Crystal	System	Theory	Remark	Proportion of the vibrational mode's kinetic energy localised on the phosphorus of the defect	Fraction of the mode's kinetic energy on one O atom 1.59 Å from the defect P atom	Fraction of the mode's kinetic energy on one O atom 1.60 Å from the defect P atom	Fraction of the mode's kinetic energy on one O atom 1.56 Å from the defect P atom	Kinetic energy fraction of the mode localized on a Ge atom near the defect	Angle of the mode eigenvector to the crystallographic c axis at the defect's phosphorus atom [°]
alpha-quartz GeO2	P-on-Ge substitution complexed with a Ge-site vacancy (PGe–VGe), charge -1, C1 symmetry, local vibrational mode: the 3rd highest of 6 found about its light atoms, in a phonon gap	r²SCAN	further local modes may be missing	0.29	0.21	0.20	0.14	0.05	53